Calculated properties

Within r²SCAN molecular dynamics, one impact of a neutral 25 eV H atom on rearranged form of amorphous Si3N4 with F and NH (incident along the normal, aimed at a point 0.1 Å from the highest Si atom, on a line that passes 0.69 Å from F 0.6 Å above the top and 0.10 Å from Si 0.8 Å below the top, slab at 0 K) (remark: one trajectory, not a mean; a learned potential made the glass) is found to have a greatest depth of the H (below the host's highest atom, negative above it) of 0.66 Å, a closest approach of the projectile to any F atom of 0.77 Å, a closest approach of the projectile to any H atom of 2.90 Å, a closest approach of the projectile to any N atom of 1.04 Å, a closest approach of the projectile to any Si atom of 0.77 Å and a greatest recoil energy of any of the slab's Si atoms of 1.70 eV.